Computed values

1. polar orthorhombic (Pca21) HfO2 with Mg on 3.12% of the cation sites and compensating vacancies on 1.56% of the O sites, (111) film at -1% biaxial strain, one quasi-random Hf31MgO63 cell: DFT (PBEsol) (remark: not checked against measurements) lattice parameter a 5.199 Å, lattice constant b 5.004 Å, unit-cell dimension along the c axis 5.035 Å